Computed values

Task: estimate the transition-state theory on PBE0-D3(BJ) result for the gas-phase reaction PH2(tBu) + HF → PH2F + isobutane (remark: not checked against measurements; the barrier from the reactants' complex may be much higher).
Answer: log10 of the pseudo-first-order rate coefficient (s⁻¹) at 200 °C under 100 Pa of the co-reactant -24.8, log10 of the pseudo-first-order rate coefficient (s⁻¹) at 300 °C under 100 Pa of the co-reactant -20.0 and log10 of the pseudo-first-order rate coefficient (s⁻¹) at 400 °C under 100 Pa of the co-reactant -16.5

Q: What does transition-state theory on PBE0-D3(BJ) give for the gas-phase reaction Al(OMe)3 + H2O → Al(OH)(OMe)2 + MeOH (remark: not checked against measurements; the saddle lies below the separated products; the reactants first form a complex; the barrier from the reactants' complex may be much higher; at the collision or kT/h limit)?
A: The log10 of the pseudo-first-order rate coefficient (s⁻¹) at 400 °C under 100 Pa of the co-reactant is 6.9.

Task: estimate the transition-state theory on ωB97M(2)//PBE0-D3(BJ) result for the gas-phase reaction WOBr4 + H2 → W(O)HBr3 + HBr (remark: not checked against measurements).
Answer: log10 of the pseudo-first-order rate coefficient (s⁻¹) at 200 °C under 100 Pa of the co-reactant -8.2, log10 of the pseudo-first-order rate coefficient (s⁻¹) at 300 °C under 100 Pa of the co-reactant -6.1 and log10 of the pseudo-first-order rate coefficient (s⁻¹) at 400 °C under 100 Pa of the co-reactant -4.6

Q: What does transition-state theory on ωB97M(2)//PBE0-D3(BJ) give for the gas-phase reaction GaMe2(OiPr) + H2O → GaMe(OH)(OiPr) + CH4 (remark: not checked against measurements; the barrier from the reactants' complex may be much higher)?
A: The log10 of the pseudo-first-order rate coefficient (s⁻¹) at 200 °C under 100 Pa of the co-reactant is -5.5, the log10 of the pseudo-first-order rate coefficient (s⁻¹) at 300 °C under 100 Pa of the co-reactant is -4.2 and the log10 of the pseudo-first-order rate coefficient (s⁻¹) at 400 °C under 100 Pa of the co-reactant is -3.2.

Task: estimate the transition-state theory on CCSD(T)//PBE0-D3(BJ) result for the gas-phase reaction TaF5 + NH3 → TaF4(NH2) + HF (remark: not checked against measurements; the saddle lies below the separated products; the barrier from the reactants' complex may be much higher).
Answer: log10 of the pseudo-first-order rate coefficient (s⁻¹) at 200 °C under 100 Pa of the co-reactant -2.4, log10 of the pseudo-first-order rate coefficient (s⁻¹) at 300 °C under 100 Pa of the co-reactant -1.4 and log10 of the pseudo-first-order rate coefficient (s⁻¹) at 400 °C under 100 Pa of the co-reactant -0.8

Q: What does transition-state theory on r²SCAN-D4//PBE0-D3(BJ) give for the gas-phase reaction SiH4 + H2S → SiH3(SH) + H2 (remark: not checked against measurements; the barrier from the reactants' complex may be much higher)?
A: The log10 of the pseudo-first-order rate coefficient (s⁻¹) at 200 °C under 100 Pa of the co-reactant is -15.8, the log10 of the pseudo-first-order rate coefficient (s⁻¹) at 300 °C under 100 Pa of the co-reactant is -12.3 and the log10 of the pseudo-first-order rate coefficient (s⁻¹) at 400 °C under 100 Pa of the co-reactant is -9.8.

Q: What does transition-state theory on r²SCAN-D4//ωB97M-V give for the gas-phase reaction Se(NMe2)2 + H2O → Se(NMe2)(OH) + HNMe2 (remark: not checked against measurements; the barrier from the reactants' complex may be much higher)?
A: The log10 of the pseudo-first-order rate coefficient (s⁻¹) at 200 °C under 100 Pa of the co-reactant is -9.2, the log10 of the pseudo-first-order rate coefficient (s⁻¹) at 300 °C under 100 Pa of the co-reactant is -7.1 and the log10 of the pseudo-first-order rate coefficient (s⁻¹) at 400 °C under 100 Pa of the co-reactant is -5.6.

Q: What does transition-state theory on r²SCAN-D4//PBE0-D3(BJ) give for the gas-phase reaction BH3 + H2O → BH2(OH) + H2 (remark: not checked against measurements; the barrier from the reactants' complex may be much higher)?
A: The log10 of the pseudo-first-order rate coefficient (s⁻¹) at 200 °C under 100 Pa of the co-reactant is 1.7, the log10 of the pseudo-first-order rate coefficient (s⁻¹) at 300 °C under 100 Pa of the co-reactant is 2.0 and the log10 of the pseudo-first-order rate coefficient (s⁻¹) at 400 °C under 100 Pa of the co-reactant is 2.2.

Task: estimate the transition-state theory on CCSD(T)//PBE0-D3(BJ) result for the gas-phase reaction Ir(Me-amd)(chd) + H2 → IrH(chd) + HMe-amd (Me-amd: N,N'-dimethylacetamidinato, chd: 1,3-cyclohexadiene) (remark: not checked against measurements; the saddle lies below the separated products; oxidative addition wasn't searched).
Answer: log10 of the pseudo-first-order rate coefficient (s⁻¹) at 200 °C under 100 Pa of the co-reactant -5.9, log10 of the pseudo-first-order rate coefficient (s⁻¹) at 300 °C under 100 Pa of the co-reactant -3.0 and log10 of the pseudo-first-order rate coefficient (s⁻¹) at 400 °C under 100 Pa of the co-reactant -1.5

Q: What does transition-state theory on CCSD(T)//PBE0-D3(BJ) give for the gas-phase reaction Y(OiPr)3 + NH3 → Y(NH2)(OiPr)2 + iPrOH (remark: not checked against measurements; the saddle lies below the separated products; the reactants first form a complex; the barrier from the reactants' complex may be much higher)?
A: The log10 of the pseudo-first-order rate coefficient (s⁻¹) at 200 °C under 100 Pa of the co-reactant is -1.1, the log10 of the pseudo-first-order rate coefficient (s⁻¹) at 300 °C under 100 Pa of the co-reactant is 0.6 and the log10 of the pseudo-first-order rate coefficient (s⁻¹) at 400 °C under 100 Pa of the co-reactant is 1.7.

Q: What does transition-state theory on PBE0-D3(BJ) give for the gas-phase reaction B(NEt2)3 + H2O → B(NEt2)2(OH) + HNEt2 (remark: not checked against measurements; the barrier from the reactants' complex may be much higher)?
A: The log10 of the pseudo-first-order rate coefficient (s⁻¹) at 200 °C under 100 Pa of the co-reactant is -8.5, the log10 of the pseudo-first-order rate coefficient (s⁻¹) at 300 °C under 100 Pa of the co-reactant is -6.5 and the log10 of the pseudo-first-order rate coefficient (s⁻¹) at 400 °C under 100 Pa of the co-reactant is -5.1.

Q: What does transition-state theory on PBE0-D3(BJ) give for the gas-phase reaction RuF5 + SiH4 → RuHF4 + SiH3F (remark: not checked against measurements; the reactants first form a complex; oxidative addition wasn't searched; at the collision or kT/h limit)?
A: The log10 of the pseudo-first-order rate coefficient (s⁻¹) at 300 °C under 100 Pa of the co-reactant is 6.8.

Q: What does transition-state theory on ωB97M-V//PBE0-D3(BJ) give for the gas-phase reaction InMe2Cl + NH3 → InMeCl(NH2) + CH4 (remark: not checked against measurements; the barrier from the reactants' complex may be much higher)?
A: The log10 of the pseudo-first-order rate coefficient (s⁻¹) at 200 °C under 100 Pa of the co-reactant is -7.1, the log10 of the pseudo-first-order rate coefficient (s⁻¹) at 300 °C under 100 Pa of the co-reactant is -5.4 and the log10 of the pseudo-first-order rate coefficient (s⁻¹) at 400 °C under 100 Pa of the co-reactant is -4.1.

Task: estimate the transition-state theory on ωB97M(2)//PBE0-D3(BJ) result for the gas-phase reaction B(OtBu)3 + H2S → B(OtBu)2(SH) + tBuOH (remark: not checked against measurements; the barrier from the reactants' complex may be much higher).
Answer: log10 of the pseudo-first-order rate coefficient (s⁻¹) at 200 °C under 100 Pa of the co-reactant -11.6, log10 of the pseudo-first-order rate coefficient (s⁻¹) at 300 °C under 100 Pa of the co-reactant -9.2 and log10 of the pseudo-first-order rate coefficient (s⁻¹) at 400 °C under 100 Pa of the co-reactant -7.5

Task: estimate the transition-state theory on ωB97M-V//PBE0-D3(BJ) result for the gas-phase reaction AlH3 + H2S → AlH2(SH) + H2 (remark: not checked against measurements; the barrier from the reactants' complex may be much higher).
Answer: log10 of the pseudo-first-order rate coefficient (s⁻¹) at 200 °C under 100 Pa of the co-reactant 2.9, log10 of the pseudo-first-order rate coefficient (s⁻¹) at 300 °C under 100 Pa of the co-reactant 3.0 and log10 of the pseudo-first-order rate coefficient (s⁻¹) at 400 °C under 100 Pa of the co-reactant 3.1

Q: What does transition-state theory on ωB97M-V//PBE0-D3(BJ) give for the gas-phase reaction Al(OiPr)3 + NH3 → Al(NH2)(OiPr)2 + iPrOH (remark: not checked against measurements; the saddle lies below the separated products; the reactants first form a complex; the barrier from the reactants' complex may be much higher)?
A: The log10 of the pseudo-first-order rate coefficient (s⁻¹) at 200 °C under 100 Pa of the co-reactant is 4.8, the log10 of the pseudo-first-order rate coefficient (s⁻¹) at 300 °C under 100 Pa of the co-reactant is 5.1 and the log10 of the pseudo-first-order rate coefficient (s⁻¹) at 400 °C under 100 Pa of the co-reactant is 4.8.

Task: estimate the transition-state theory on ωB97M(2)//PBE0-D3(BJ) result for the gas-phase reaction Te(NEtMe)2 + H2O → Te(NEtMe)(OH) + HNEtMe (remark: not checked against measurements; the barrier from the reactants' complex may be much higher).
Answer: log10 of the pseudo-first-order rate coefficient (s⁻¹) at 200 °C under 100 Pa of the co-reactant -1.8, log10 of the pseudo-first-order rate coefficient (s⁻¹) at 300 °C under 100 Pa of the co-reactant -1.1 and log10 of the pseudo-first-order rate coefficient (s⁻¹) at 400 °C under 100 Pa of the co-reactant -0.6

Q: What does transition-state theory on ωB97M(2)//PBE0-D3(BJ) give for the gas-phase reaction Al(iPr)3 + HF → Al(iPr)2F + C3H8 (remark: not checked against measurements; the reactants first form a complex; the barrier from the reactants' complex may be much higher)?
A: The log10 of the pseudo-first-order rate coefficient (s⁻¹) at 200 °C under 100 Pa of the co-reactant is 4.4, the log10 of the pseudo-first-order rate coefficient (s⁻¹) at 300 °C under 100 Pa of the co-reactant is 4.0 and the log10 of the pseudo-first-order rate coefficient (s⁻¹) at 400 °C under 100 Pa of the co-reactant is 3.7.

Q: What does transition-state theory on ωB97M(2)//PBE0-D3(BJ) give for the gas-phase reaction Ni(dmamp)2 + H2 → NiH(dmamp) + Hdmamp (dmamp: 1-dimethylamino-2-methyl-2-propoxo) (remark: not checked against measurements; the saddle lies below the separated products; far from the other functionals; a ground state's spin is unsure; the products need a change of spin; oxidative addition wasn't searched)?
A: The log10 of the pseudo-first-order rate coefficient (s⁻¹) at 200 °C under 100 Pa of the co-reactant is -14.0, the log10 of the pseudo-first-order rate coefficient (s⁻¹) at 300 °C under 100 Pa of the co-reactant is -10.8 and the log10 of the pseudo-first-order rate coefficient (s⁻¹) at 400 °C under 100 Pa of the co-reactant is -8.6.

Task: estimate the transition-state theory on PBE0-D3(BJ) result for the gas-phase reaction SnMe4 + H2S → SnMe3(SH) + CH4 (remark: not checked against measurements; the barrier from the reactants' complex may be much higher).
Answer: log10 of the pseudo-first-order rate coefficient (s⁻¹) at 200 °C under 100 Pa of the co-reactant -11.4, log10 of the pseudo-first-order rate coefficient (s⁻¹) at 300 °C under 100 Pa of the co-reactant -8.8 and log10 of the pseudo-first-order rate coefficient (s⁻¹) at 400 °C under 100 Pa of the co-reactant -6.9

Q: What does transition-state theory on r²SCAN-D4//PBE0-D3(BJ) give for the gas-phase reaction Rh(iPr-amd)(cod) + NH3 → Rh(NH2)(cod) + HiPr-amd (cod: 1,5-cyclooctadiene, iPr-amd: N,N'-diisopropylacetamidinato) (remark: not checked against measurements; the saddle lies below the separated products; the barrier from the reactants' complex may be much higher)?
A: The log10 of the pseudo-first-order rate coefficient (s⁻¹) at 200 °C under 100 Pa of the co-reactant is -4.5, the log10 of the pseudo-first-order rate coefficient (s⁻¹) at 300 °C under 100 Pa of the co-reactant is -1.9 and the log10 of the pseudo-first-order rate coefficient (s⁻¹) at 400 °C under 100 Pa of the co-reactant is -0.1.

Task: estimate the transition-state theory on r²SCAN-D4//PBE0-D3(BJ) result for the gas-phase reaction Zr(OtBu)4 + H2O → Zr(OH)(OtBu)3 + tBuOH (remark: not checked against measurements; the saddle lies below the separated products; the reactants first form a complex; the barrier from the reactants' complex may be much higher).
Answer: log10 of the pseudo-first-order rate coefficient (s⁻¹) at 200 °C under 100 Pa of the co-reactant 1.8, log10 of the pseudo-first-order rate coefficient (s⁻¹) at 300 °C under 100 Pa of the co-reactant 1.5 and log10 of the pseudo-first-order rate coefficient (s⁻¹) at 400 °C under 100 Pa of the co-reactant 1.3

Q: What does transition-state theory on CCSD(T)//PBE0-D3(BJ) give for the gas-phase reaction Si2H6 + HF → SiH2(SiH3)F + H2 (remark: not checked against measurements; the barrier from the reactants' complex may be much higher)?
A: The log10 of the pseudo-first-order rate coefficient (s⁻¹) at 200 °C under 100 Pa of the co-reactant is -11.9, the log10 of the pseudo-first-order rate coefficient (s⁻¹) at 300 °C under 100 Pa of the co-reactant is -9.1 and the log10 of the pseudo-first-order rate coefficient (s⁻¹) at 400 °C under 100 Pa of the co-reactant is -7.2.

Task: estimate the transition-state theory on ωB97M-V//PBE0-D3(BJ) result for the gas-phase reaction SiH3(NMe2) + H2O → SiH2(NMe2)(OH) + H2 (remark: not checked against measurements; the barrier from the reactants' complex may be much higher).
Answer: log10 of the pseudo-first-order rate coefficient (s⁻¹) at 200 °C under 100 Pa of the co-reactant -12.1, log10 of the pseudo-first-order rate coefficient (s⁻¹) at 300 °C under 100 Pa of the co-reactant -9.7 and log10 of the pseudo-first-order rate coefficient (s⁻¹) at 400 °C under 100 Pa of the co-reactant -7.9